Simulation summary

r2SCAN with HSE06 band edges run on AlGaN2 (0001)/Ni2Ga3 interface (remark: this method failed its lab check) finished: n-type Schottky barrier = 1.76 eV, p-type Schottky barrier = 2.42 eV
r2SCAN meta-GGA run on crystalline Mo3AlN4 in contact with amorphous Al2O3 (remark: a learned potential made the glass; this method failed its lab check) finished: eWF = 3.343 eV
r2SCAN+rVV10 run on cubic Pr2O3 (110) with a W (110) (Im-3m) overlayer finished: shortest interatomic distance across the interface = 1.85 Å, interface dipole barrier = 3.05 eV
r2SCAN with HSE06 band edges run on F-terminated diamond (110)/PdZn interface (remark: this method failed its lab check) finished: n-type Schottky barrier = 0.45 eV, p-type Schottky barrier = 4.85 eV